{"compound": "ferroelectric orthorhombic HfO2", "system": "F_O-Si_Hf associate, charge 0, spin 1/2, on the O site with 3 Hf at a mean 2.10 Å, about C1 symmetry, nucleus: Hf with 7 O at 2.02 to 2.26 Å, 3.39 Å from the atom with the most spin", "method": "HSE", "remark": "this charge is never the stable one; the electron may be partly the host's own; the isotropic part lacks core polarization", "isotropic hyperfine coupling constant of ¹⁷⁷Hf [MHz]": 15.3, "axial part (A∥ − A_iso)/2 of the ¹⁷⁷Hf hyperfine tensor [MHz]": 1.01}